Computed values

We ran PBEsol on HSE06 geometries on a Ge substitutional on N in gallium nitride GaN (charge 0, spin 1/2, about C1 symmetry, nucleus: Ga with 4 N at 1.93 to 1.95 Å, 4.94 Å from the atom with the most spin) and found that its ⁶⁹Ga quadrupolar coupling constant CQ is -3.86 MHz and its Voronoi spin population of the atom is 0.007 electrons.